Calculated properties

| formula | space group | system | functional | remark | result |
|---|---|---|---|---|---|
| SiH3 adsorbed on Si-terminated C54-TiSi2(111) precovered with 3.9 (Cp) per nm² | - | 1.82 nm² cell | rev-vdW-DF2 | the surface itself rearranges; the layer has a lower arrangement that the search missed | shortest Si-Si bond length at the adsorbate/surface interface 2.36 Å; minimum bond length from adsorbed-species silicon to surface titanium 2.53 Å; minimum bond length from adsorbed-species hydrogen to surface titanium 1.81 Å; longest Si–H bond in the adsorbed species 1.73 Å |
| Zn solute at the Σ9 (221)[11̄0] STGB in fcc Rh | - | substituting for Rh, 1.15 solute atoms per nm² | PBEsol + Landauer transport | the same calculation in r2SCAN missed its lab check on pure metals' clean boundaries; may not be converged | RA_doped − RA_clean 0.044 fΩ m²; RA product 0.451 fΩ m²; mean electron reflectance 50.3 %; Landauer–Büttiker conductance per unit area 1.115 ×10¹⁵ S/m² |
| RhSi | #62 | Ga_Si | DFT (r2SCAN) | - | Ga Bader charge 0.57 e; local magnetic moment on Ga 0 Bohr magnetons; defect relaxation volume 2.2 Å3; closest Ga-Rh contact 2.46 Å; closest Ga-Si contact 2.67 Å |
| bare hexagonal La2O3(0001) | - | band of the rock of CH3 bonded to N (mixed with the skeletal bend at N bonded to two C and two La; the 4th highest in wavenumber of 4 such; one mode per cell) at the reacting site after the step SiMe3(NMe2) → SiMe3* + NMe2*, 1.2 nm² cell | rev-vdW-DF2 | not checked against measurements; the product may have lower forms | per-cell infrared absorption intensity for light polarized normal to the surface 1.7 km/mol |
| sigma-5 (310)[001] symmetric tilt grain boundary in fcc Cu with Be impurity | - | one solute atom per 0.81 nm² | RPBE | only its sign in r2SCAN was checked against measurements | change in Griffith work of interfacial separation per solute atom (Rice-Wang, negative if embrittling), solute at the energetically preferred site on either fracture surface 0.46 eV |
| anatase TiO₂ (I41/amd) with a 1.56% Ta fraction on the Ti sublattice (4.6×10²⁰ cm⁻³) | - | periodic array of neutral dopants, at the undoped r2SCAN lattice, no spin-orbit coupling | LAK on r2SCAN geometries | not checked against measurements | ΔE_V on doping (host-core aligned) -0.026 eV; unfolded spectral weight of the valence band maximum 100 %; Ta character of the VBM 0.0 %; CBM shift upon doping, with host-core alignment 0.009 eV; band-unfolding weight of the CBM state 100 %; tantalum character of the conduction band edge 0.6 % |
| α-quartz SiO₂ | - | B_Si-Hf_Si, charge 0, spin 1/2, about C1 symmetry, nucleus: Si with 4 O at 1.61 to 1.63 Å, 3.89 Å from the atom with the most spin | hybrid DFT (HSE06) | - | Voronoi spin population of the atom -0.001 electrons |
| near-interface V_Ga for SiO₂ on polar-face Al₀.₂₅Ga₀.₇₅N | - | 3.2 Å into the Al0.25Ga0.75N from interface 1, the metal face, (0001), of Al0.25Ga0.75N against SiO2, at a site bonded to 4 N | hybrid DFT (HSE06) | one site in one model; a broken-symmetry spin state; this method missed its lab check | defect effective U parameter centered on charge state 0 0.63 eV |
| atomic H adsorbed on Ir(211) precovered with 5.5 H per nm² | - | 1.09 nm² cell | optB88-vdW//rev-vdW-DF2 | the same calculation in rev-vdW-DF2 missed its lab check on clean surfaces | formation energy referenced to gas-phase H₂ -0.36 eV; shift in adsorption energy vs. the clean surface (positive if weaker) 0.35 eV |
| beryllium-doped TiO₂ anatase (1 Be in place of titanium and 1 vacant oxygen site in 16 formula units) | - | lowest arrangement found, stress-free, space group P1, the ideal anatase cell's axes a ≤ b | DFT (LDA) | the same calculation in r2SCAN+rVV10 missed its lab check; the cell is polar, so this may be a frozen ferroelectric's response | soft-mode dielectric strength normalised to the sum over all polar phonons (E ∥ b) 0.28; relative contribution of the soft mode to the lattice dielectric constant along c 0.11 |
| hydroxylated wurtzite ZnO(0001), with 5.6 bridging OH per nm² | - | C atom (in C3H7O; bonded to 3 H and C; one of 2 alike) of reacted iPrOH (split into C3H7O (on Zn) and H (on O)), coverage 0.92 per nm² | PBEsol ΔSCF on r2SCAN+rVV10 geometries | the slab has an unscreened polarization field; the slab's own field lowers the top's lines by roughly 0.2 eV against the substrate's; other products may be lower | binding energy E_b of the carbon 1s level with respect to the vacuum level of the surface without adsorbates (calibrated to one measured line) 288.15 eV |
| amorphous InGaZnO_x (In/Ga/Zn molar ratio 5/1/6) | - | O atom (bonded to 1 In and 3 Zn; 3.21 Å from the defect) at an O vacancy holding one H (charge -1; as H on metal; the missing O was bonded to 1 In and 2 Zn; nearest metals Zn at 1.9 Å, Zn at 2.0 Å, In at 2.4 Å, In at 2.7 Å and Zn at 2.8 Å) | DFT (r2SCAN) | such values missed their lab check; a learned potential made the glass; metals trap two of the electrons, and in HSE06 such forms are almost never as stable as charge +1; the sign means little, as η is near 1 | NQCC C_Q for ¹⁷O 1.41 MHz; quadrupole asymmetry parameter η 0.98 |
| zinc blende SiC | - | Mn_Si, 3C polytype, charge 0, spin 3/2, about Cs symmetry, nucleus: Si with 4 C at 1.87 to 1.89 Å, 3.12 Å from the atom with the most spin, mean of 2 alike | hybrid DFT (HSE06) | the isotropic part lacks core polarization | ²⁹Si A-tensor principal component of least magnitude -13.4 MHz; intermediate-magnitude principal value of the ²⁹Si hyperfine tensor -14.0 MHz; largest-magnitude principal value of the ²⁹Si hyperfine tensor -16.8 MHz |
| corundum (Al₂O₃) | - | Ca_Al-F_O, charge +2, spin 1, about C1 symmetry, nucleus: Al with 6 O at 1.80 to 2.04 Å, 6.44 Å from the atom with the most spin | hybrid DFT (HSE06) | - | aluminum-27 nuclear quadrupole coupling eQV_zz/h 5.47 MHz; η 0.32; Voronoi spin population of the atom -0.007 electrons; s-orbital spin population in the atom's PAW sphere -0.002 electrons; integrated p spin density inside the atomic PAW sphere -0.003 electrons; d contribution to the site's PAW-sphere spin magnetisation -0.002 electrons |
| P42/nmc-phase ZrO₂ whose cation sites are 3.12% Y and whose anion sites are 1.56% Cl | - | stress-free, one quasi-random Zr31YO63Cl cell | DFT (PBEsol) | the same calculation in r2SCAN+rVV10 missed its lab check; the tetragonal cell is distorted, and is tetragonal only on average; the cell is held, and may deform if free | mean static k value at fixed strain 53.0; lowest principal low-frequency permittivity at constant strain, electronic plus ionic 20.8; middle principal static relative permittivity at fixed strain 67.4; greatest principal value of the static relative permittivity tensor at zero strain change 70.8 |
| Al₀.₂₅Ga₀.₇₅N capped with Si₃N₄ on its polar surfaces | - | N atom (bonded to 1 N at 1.65 Å, 2 Si at 1.75 to 1.86 Å and 1 Ga at 2.10 Å; 3.4 Å from the defect's centre; 1.3 Å into the amorphous Si3N4 from the interface at the metal face (0001) of Al0.25Ga0.75N) at an N dangling bond (backed by two Si and one Al) with Se in place of the N (charge +2; 1.4 Å into the amorphous Si3N4 from the interface at the metal face (0001) of Al0.25Ga0.75N) in a stack | HSE06 ΔSCF | atoms' shifts narrowly missed their lab check; one small model of the interface; includes a wider rearrangement of the stack; its carriers may lie in a trap of the stack's own; a bond of the stack has broken; includes this model's interface dipole | N 1s XPS peak shift towards higher binding energy from the mean peak position inside defect-free Al₀.₂₅Ga₀.₇₅N 2.66 eV |
| rutile TiO₂ | #136 | Pt_Ti, charge -1, spin 1/2, about D2h symmetry, nucleus: O with 2 Ti at 1.91 to 1.95 Å and 1 Pt at 2.02 Å, 2.02 Å from the atom with the most spin, mean of 4 alike | r2SCAN on HSE06 geometries | in a test radical the isotropic part was over 25% off the all-electron value | ¹⁷O A_iso -12.2 MHz; anisotropic ¹⁷O hyperfine coupling constant b (A∥ = a + 2b) -0.96 MHz |
| GaP | - | Sb_Ga, net spin 0 μB at charge +2 and 1 μB at charge +1 | DD-r2SCAN | from an extrapolated curve; such barriers missed their lab check, and real ones can be far lower | classical thermal barrier for electron capture from the 1D configuration-coordinate model, starting charge state +2 2.00 eV |
| amorphous oxide of In and Zn in the atomic ratio 2:1 | - | In atom (bonded to 5 O; to 6 O without the defect; 2.10 Å from the defect) at an O vacancy (charge +2; the missing O was bonded to 3 In; nearest metals In at 2.1 Å, In at 2.5 Å, In at 2.8 Å, Zn at 3.0 Å and Zn at 3.3 Å) | LAK on r2SCAN geometries | such values missed their lab check, which had only other elements; a learned potential made the glass; includes a lasting rearrangement of the glass | ¹¹⁵In quadrupolar coupling constant C_Q -210 MHz |
| stibnite Sb₂S₃ | #62 | Cl_S, on the 4c site with 3 Sb neighbours at a mean 2.75 Å, with the pure elements as reservoirs | hybrid DFT (HSE06) | not checked against measurements | formation energy ΔE_f with the Fermi level at the center of the bandgap -0.74 eV; stable charge state q at midgap E_F 1 e; formation energy (charge +1, Fermi level at VBM) -1.66 eV; formation energy (charge -1, Fermi level at VBM) 1.26 eV |
| gas-phase formation of Ir(C₂H₅)(CO)₃ and Al(C₂H₅)₂Cl from IrCl(CO)₃ and Al(C₂H₅)₃ via ligand exchange | - | - | ωB97X-D3(BJ) | - | r(Ir–C) for the bond formed in the first product 2.15 Å; MBO(Ir–C) for the new bond in the first product 0.77; Hirshfeld atomic charge of iridium in product 1 -0.01 e; Al-Cl bond length in the second product (bond formed by the reaction) 2.11 Å; MBO(Al–Cl) for the new bond in the second product 1.14; Hirshfeld charge of the aluminum atom in the second product 0.56 e |
| ZrO₂(1̄11) (monoclinic, hydroxylated, bridging OH at 4.5 nm⁻²) | - | C atom (bonded to 3 H and Si; one of 3 alike) of intact adsorbed SiHMe3, coverage 0.75 per nm² | HSE06 ΔSCF on r2SCAN+rVV10 geometries | not checked against measurements | core-level C 1s binding-energy shift (relative to C bonded to 3 H and Si in gaseous SiHMe3) -0.55 eV |
| monoclinic HfO₂ | #14 | In_Hf-Liᵢ, in its lowest form at each charge | DD-r2SCAN | not checked against measurements | Ω_rel for q = +1 with E_F at the valence-band maximum 6.1 Å3; relaxation volume at charge +1, Fermi level at the bottom of the conduction band 7.3 Å3 |
| zinc-blende GaSb | F-43m | vanadium (V, which isn't a vacancy) on Ga's site, net spin 2 μB at charge 0 and 3 μB at charge -1 | HISS + one-dimensional multiphonon theory with HSE06 coupling | from an extrapolated curve; such values missed their lab check badly, and real capture can be far faster | direct non-radiative multiphonon capture cross-section for electrons at room temperature, defect initially in charge state 0 1.2e-24 cm² |